Simulation summary

[DFT-PBE] RuPrSi [P4/nmm, tetragonal] (remark: 4f levels left out): calculated E_gap = 0.00 eV